Simulation summary

Task: estimate the GGA-PBEsol result for zinc gold antimonide (ZnAuSb) (P6_3mc, hexagonal) ((0001)-plane biaxial strain: -1.5%).
Answer: lattice strain perpendicular to the (0001) planes 1.850 %

Q: What does r²SCAN give for ZrTaNb (P3m1) (-3.6% biaxial strain in the (0001) plane)?
A: The lattice strain perpendicular to the (0001) planes is 4.351 %.

Q: What does r²SCAN give for Cd2Hg2STe3 (P3m1, trigonal) ((0001)-plane biaxial strain: -0.5%)?
A: The lattice strain perpendicular to the (0001) planes is 0.392 %.

Q: What does r²SCAN give for Mo2Si (P-31m) (+0.75% biaxial strain in the (0001) plane)?
A: The lattice strain perpendicular to the (0001) planes is -0.896 %.

Q: What does r²SCAN give for Al7PAs6 (R3m, rhombohedral) ((0001)-plane biaxial strain: +1%)?
A: The lattice strain perpendicular to the (0001) planes is -0.458 %.

Task: estimate the r²SCAN result for V8Ga4BC3 (R3m, rhombohedral) ((0001)-plane biaxial strain: -1.6%).
Answer: lattice strain perpendicular to the (0001) planes 1.052 %

Task: estimate the r2SCAN+rVV10 result for Mo2VSe2Te4 (P3m1) (+2% biaxial strain in the (0001) plane).
Answer: lattice strain perpendicular to the (0001) planes -2.402 %

Q: What does r²SCAN give for lanthanum vanadium nickel oxide (La2VNiO6) (R-3, rhombohedral) ((0001)-plane biaxial strain: +1%) (remark: not the ground state)?
A: The lattice strain perpendicular to the (0001) planes is -0.822 %.

Q: What does HSE give for RbCdSbCl6 (P312, trigonal) ((0001)-plane biaxial strain: +2.4%)?
A: The lattice strain perpendicular to the (0001) planes is -3.497 %.

Q: What does GGA-PBEsol give for wurtzite CuH ((0001)-plane biaxial strain: +2.4%)?
A: The lattice strain perpendicular to the (0001) planes is -3.163 %.

Q: What does r²SCAN give for Hf2CSe (P6_3/mmc, hexagonal) ((0001)-plane biaxial strain: +1.6%)?
A: The lattice strain perpendicular to the (0001) planes is -0.929 %.

Task: estimate the HSE result for CsLaSTe (R3m, rhombohedral) ((0001)-plane biaxial strain: -2.4%).
Answer: lattice strain perpendicular to the (0001) planes 1.639 %

Task: estimate the GGA-PBEsol result for PdNi2 (P-3m1) (+1.5% biaxial strain in the (0001) plane).
Answer: lattice strain perpendicular to the (0001) planes -1.093 %

Task: estimate the GGA-PBEsol result for FeCo2Ni2 (R3m) (-1.5% biaxial strain in the (0001) plane).
Answer: lattice strain perpendicular to the (0001) planes 0.712 %

Q: What does rev-vdW-DF2 give for manganese telluride (MnTe2) (R-3m, rhombohedral) ((0001)-plane biaxial strain: -0.8%)?
A: The lattice strain perpendicular to the (0001) planes is 0.870 %.

Task: estimate the r2SCAN+D3(BJ) result for Zr4S2Se5Te (P3m1) (-1.5% biaxial strain in the (0001) plane).
Answer: lattice strain perpendicular to the (0001) planes 0.706 %